{"compound": "gaseous TiCp2Me⁻", "system": "triplet, anion of: bis(cyclopentadienyl)(methyl)titanium", "method": "ωB97M-V//ωB97X-D3(BJ)", "remark": "the singlet is spin-contaminated, so the true gap may differ much", "singlet–triplet electronic energy gap (ES − ET) [eV]": 0.19}